Formula	Space group	Functional	Result
CdIn<sub>2</sub>GeAs<sub>4</sub>	I-42m	DFT-LDA	C44 38.92 GPa; Hill-averaged Poisson ratio 0.296; polycrystalline longitudinal sound velocity 4.203 km/s; transverse elastic wave velocity in the polycrystal 2.262 km/s; elastic Debye temperature θ<sub>D</sub> 253.9 K
ZrFeRhGa	F-43m	DFT (PBEsol)	C44 93.94 GPa; Hill-averaged Poisson ratio 0.302; polycrystalline longitudinal sound velocity 5.859 km/s; transverse elastic wave velocity in the polycrystal 3.122 km/s; elastic Debye temperature θ<sub>D</sub> 428.0 K
Sr<sub>2</sub>CaAg<sub>3</sub>	P4/mmm	SevenNet-0 (machine-learned potential)	C44 12.90 GPa; Hill-averaged Poisson ratio 0.311; polycrystalline longitudinal sound velocity 3.066 km/s; transverse elastic wave velocity in the polycrystal 1.605 km/s; elastic Debye temperature θ<sub>D</sub> 173.9 K
Mg<sub>4</sub>SSe<sub>2</sub>Te	P-4m2	PET-OMat-S (machine-learned potential)	C44 20.47 GPa; Hill-averaged Poisson ratio 0.339; polycrystalline longitudinal sound velocity 4.547 km/s; transverse elastic wave velocity in the polycrystal 2.245 km/s; elastic Debye temperature θ<sub>D</sub> 248.2 K
FeCo<sub>4</sub>	R-3m	PET-OMat-S (machine-learned potential)	C44 46.94 GPa; Hill-averaged Poisson ratio 0.335; polycrystalline longitudinal sound velocity 5.353 km/s; transverse elastic wave velocity in the polycrystal 2.669 km/s; elastic Debye temperature θ<sub>D</sub> 400.4 K
CoPdNi4	P3m1	EAM (force field)	C44 54.96 GPa; Hill-averaged Poisson ratio 0.328; polycrystalline longitudinal sound velocity 5.177 km/s; transverse elastic wave velocity in the polycrystal 2.621 km/s; elastic Debye temperature θ<sub>D</sub> 384.7 K
Rb2ZnCl2Br2	I4/mmm	MACE-MPA-0 (machine-learned potential)	C44 5.00 GPa; Hill-averaged Poisson ratio 0.295; polycrystalline longitudinal sound velocity 2.727 km/s; transverse elastic wave velocity in the polycrystal 1.470 km/s; elastic Debye temperature θ<sub>D</sub> 154.0 K
Ga<sub>2</sub>AlBAs<sub>4</sub>	R3m	PET-OMAD-S (machine-learned potential)	C44 37.68 GPa; Hill-averaged Poisson ratio 0.263; Vickers hardness (empirical model) 6.418 GPa; polycrystalline longitudinal sound velocity 5.222 km/s; transverse elastic wave velocity in the polycrystal 2.960 km/s; elastic Debye temperature θ<sub>D</sub> 358.6 K
ZrTi2B2	I4/mmm	SevenNet-0 (machine-learned potential)	C44 75.63 GPa; Hill-averaged Poisson ratio 0.281; polycrystalline longitudinal sound velocity 6.496 km/s; transverse elastic wave velocity in the polycrystal 3.583 km/s; elastic Debye temperature θ<sub>D</sub> 505.3 K
Li<sub>2</sub>MgSiSe<sub>4</sub>	I-4	PET-MAD-S 1.6 (machine-learned potential)	C44 23.50 GPa; Hill-averaged Poisson ratio 0.307; polycrystalline longitudinal sound velocity 4.096 km/s; transverse elastic wave velocity in the polycrystal 2.162 km/s; elastic Debye temperature θ<sub>D</sub> 250.5 K
BiLi<sub>2</sub>RbCl<sub>6</sub>	#148	PET-OMat-S (machine-learned potential)	C44 4.38 GPa; Hill-averaged Poisson ratio 0.301; polycrystalline longitudinal sound velocity 2.799 km/s; transverse elastic wave velocity in the polycrystal 1.494 km/s; elastic Debye temperature θ<sub>D</sub> 158.2 K
CuZnGa	P-62m	PET-OMat-S (machine-learned potential)	C44 12.62 GPa; Hill-averaged Poisson ratio 0.378
BaIrGa<sub>2</sub>	R-3m	PET-OMat-S (machine-learned potential)	C44 19.67 GPa; Hill-averaged Poisson ratio 0.331; polycrystalline longitudinal sound velocity 3.408 km/s; transverse elastic wave velocity in the polycrystal 1.711 km/s; elastic Debye temperature θ<sub>D</sub> 197.6 K
CaMg5P4	P-3m1	SevenNet-l3i5+D3(BJ) (machine-learned potential)	C44 33.41 GPa; Hill-averaged Poisson ratio 0.334; polycrystalline longitudinal sound velocity 6.630 km/s; transverse elastic wave velocity in the polycrystal 3.313 km/s; elastic Debye temperature θ<sub>D</sub> 408.9 K
MgZnGeS<sub>4</sub>	I-4	PET-OMat-S+D3(BJ) (machine-learned potential)	C44 35.22 GPa; Hill-averaged Poisson ratio 0.267; polycrystalline longitudinal sound velocity 4.826 km/s; transverse elastic wave velocity in the polycrystal 2.721 km/s; elastic Debye temperature θ<sub>D</sub> 326.1 K
CaCuZnAl	R3m	PET-MAD-S 1.6 (machine-learned potential)	C44 23.56 GPa; Hill-averaged Poisson ratio 0.237; polycrystalline longitudinal sound velocity 4.995 km/s; transverse elastic wave velocity in the polycrystal 2.934 km/s; elastic Debye temperature θ<sub>D</sub> 356.6 K
LaYS<sub>2</sub>	P4/mmm	MACE-MPA-0 (machine-learned potential)	C44 25.45 GPa; Hill-averaged Poisson ratio 0.285; polycrystalline longitudinal sound velocity 5.246 km/s; transverse elastic wave velocity in the polycrystal 2.874 km/s; elastic Debye temperature θ<sub>D</sub> 333.2 K
Mg<sub>6</sub>PtIn<sub>2</sub>	P-62m	DFT (PBEsol)	C44 20.29 GPa; Hill-averaged Poisson ratio 0.299; polycrystalline longitudinal sound velocity 3.956 km/s; transverse elastic wave velocity in the polycrystal 2.117 km/s; elastic Debye temperature θ<sub>D</sub> 255.4 K
C3GeSi10	R3m	MACE-MPA-0 (machine-learned potential)	C44 40.49 GPa; Hill-averaged Poisson ratio 0.307; Vickers hardness (empirical model) 5.679 GPa; polycrystalline longitudinal sound velocity 6.918 km/s; transverse elastic wave velocity in the polycrystal 3.650 km/s; elastic Debye temperature θ<sub>D</sub> 478.5 K
AgZnSbO<sub>4</sub>	I-4	DFT (PBEsol)	C44 15.48 GPa; Hill-averaged Poisson ratio 0.374; polycrystalline longitudinal sound velocity 3.195 km/s; transverse elastic wave velocity in the polycrystal 1.433 km/s; elastic Debye temperature θ<sub>D</sub> 190.4 K
Al<sub>8</sub>P<sub>7</sub>As	P3m1	PET-OMat-S (machine-learned potential)	C44 38.46 GPa; Hill-averaged Poisson ratio 0.261; Vickers hardness (empirical model) 6.852 GPa; polycrystalline longitudinal sound velocity 7.510 km/s; transverse elastic wave velocity in the polycrystal 4.273 km/s; elastic Debye temperature θ<sub>D</sub> 511.0 K
In<sub>4</sub>Ga<sub>3</sub>AlP<sub>8</sub>	P-4m2	PET-OMat-S (machine-learned potential)	C44 48.73 GPa; Hill-averaged Poisson ratio 0.268; Vickers hardness (empirical model) 5.645 GPa; polycrystalline longitudinal sound velocity 5.324 km/s; transverse elastic wave velocity in the polycrystal 2.997 km/s; elastic Debye temperature θ<sub>D</sub> 346.5 K
Al<sub>7</sub>P<sub>5</sub>Sb<sub>2</sub>	R3m	PET-MAD-S 1.6 (machine-learned potential)	C44 35.12 GPa; Hill-averaged Poisson ratio 0.270; Vickers hardness (empirical model) 5.676 GPa; polycrystalline longitudinal sound velocity 6.255 km/s; transverse elastic wave velocity in the polycrystal 3.511 km/s; elastic Debye temperature θ<sub>D</sub> 410.0 K
Li<sub>2</sub>GaO<sub>2</sub>F	P-3m1	PET-OMAD-S (machine-learned potential)	C44 44.84 GPa; Hill-averaged Poisson ratio 0.245; polycrystalline longitudinal sound velocity 6.736 km/s; transverse elastic wave velocity in the polycrystal 3.915 km/s; elastic Debye temperature θ<sub>D</sub> 629.9 K
Ti<sub>6</sub>PdSn<sub>2</sub>	P-62m	MACE-MPA-0 (machine-learned potential)	C44 63.80 GPa; Hill-averaged Poisson ratio 0.358; polycrystalline longitudinal sound velocity 5.269 km/s; transverse elastic wave velocity in the polycrystal 2.479 km/s; elastic Debye temperature θ<sub>D</sub> 316.9 K
Hf<sub>2</sub>RuCu	P4/mmm	PET-OMat-S (machine-learned potential)	C44 63.36 GPa; Hill-averaged Poisson ratio 0.324; polycrystalline longitudinal sound velocity 4.313 km/s; transverse elastic wave velocity in the polycrystal 2.202 km/s; elastic Debye temperature θ<sub>D</sub> 285.6 K
Li2MgZnN2	R3m	PET-OMat-S (machine-learned potential)	C44 97.26 GPa; Hill-averaged Poisson ratio 0.199; polycrystalline longitudinal sound velocity 7.698 km/s; transverse elastic wave velocity in the polycrystal 4.718 km/s; elastic Debye temperature θ<sub>D</sub> 715.0 K
PdAgSn4	P4/mmm	MACE-MPA-0 (machine-learned potential)	C44 14.17 GPa; Hill-averaged Poisson ratio 0.373; polycrystalline longitudinal sound velocity 3.356 km/s; transverse elastic wave velocity in the polycrystal 1.512 km/s; elastic Debye temperature θ<sub>D</sub> 173.4 K
W<sub>5</sub>AlN<sub>6</sub>	P3m1	PET-OMat-S (machine-learned potential)	C44 65.31 GPa; Hill-averaged Poisson ratio 0.361; polycrystalline longitudinal sound velocity 5.652 km/s; transverse elastic wave velocity in the polycrystal 2.632 km/s; elastic Debye temperature θ<sub>D</sub> 388.8 K
Bi<sub>2</sub>SnMg	#122	DFT (PBEsol)	C44 14.70 GPa; Hill-averaged Poisson ratio 0.356; polycrystalline longitudinal sound velocity 2.760 km/s; transverse elastic wave velocity in the polycrystal 1.304 km/s; elastic Debye temperature θ<sub>D</sub> 130.8 K
WVRu<sub>6</sub>	P-6m2	PET-MAD-S 1.6 (machine-learned potential)	C44 94.31 GPa; Hill-averaged Poisson ratio 0.326; polycrystalline longitudinal sound velocity 5.464 km/s; transverse elastic wave velocity in the polycrystal 2.780 km/s; elastic Debye temperature θ<sub>D</sub> 386.9 K
BaCd<sub>2</sub>AgZn	I4mm	SevenNet-l3i5 (machine-learned potential)	C44 14.70 GPa; Hill-averaged Poisson ratio 0.373; polycrystalline longitudinal sound velocity 2.771 km/s; transverse elastic wave velocity in the polycrystal 1.245 km/s; elastic Debye temperature θ<sub>D</sub> 140.1 K